DFT results

According to PBEsol+SOC, Y3NiIn5 (P-62m) has a mean density of states in a window of roughly ±0.2 eV centred on E_F of 0.358 states/eV per atom.